DFT results

Mo diffusing along the (10-13)[1-210] STGB of hcp Ru was studied in RPBE (remark: the same calculation in r2SCAN missed its lab check), where its energy of the segregated solute minus that at its most stable site in bulk Ru equals -0.23 eV.